{"compound": "amorphous InGaZnO4", "system": "O atom (bonded to 2 In, 1 Ga and 1 Zn; 3.74 Å from the defect) at an O vacancy (charge +2; the missing O was bonded to 1 In, 1 Ga and 2 Zn; nearest metals Ga at 2.0 Å, Zn at 2.1 Å, Zn at 2.2 Å, In at 2.4 Å and Ga at 3.5 Å)", "method": "HSE06 on r²SCAN geometries", "remark": "such values missed their lab check; a learned potential made the glass", "C_Q(¹⁷O) [MHz]": 2.41}
{"compound": "amorphous In-Ga-Zn-O (In:Ga:Zn = 5:1:3)", "system": "O atom (bonded to 2 In and 2 Zn at 1.99 to 2.18 Å), pristine, quenched model 1", "method": "r2SCAN meta-GGA", "remark": "such values missed their lab check; a learned potential made the glass", "C_Q(¹⁷O) [MHz]": -1.85, "EFG asymmetry parameter η": 0.63}
{"compound": "amorphous In-Ga-Zn oxide (In:Ga:Zn = 4:1:1)", "system": "O atom (bonded to 1 In, 1 Ga and 2 Zn; 3.80 Å from the defect) at an O vacancy holding one H (charge +1; as H on metal; the missing O was bonded to 2 In, 1 Ga and 1 Zn; nearest metals In at 2.1 Å, Ga at 2.1 Å, In at 2.2 Å, Zn at 2.4 Å and Zn at 3.4 Å)", "method": "LAK on r²SCAN geometries", "remark": "such values missed their lab check; a learned potential made the glass", "C_Q(¹⁷O) [MHz]": 2.22}
{"compound": "a-Ga2O3", "system": "O atom (bonded to 4 Ga; 3.80 Å from the defect) at interstitial H (charge -1; as a hydroxyl; nearest metals Ga at 2.5 Å, Ga at 2.6 Å, Ga at 2.6 Å, Ga at 2.7 Å and Ga at 3.0 Å)", "method": "HSE06 on r²SCAN geometries", "remark": "such values missed their lab check; a learned potential made the glass; metals trap two of the electrons, and in HSE06 such forms are almost never as stable as charge +1", "C_Q(¹⁷O) [MHz]": -1.51}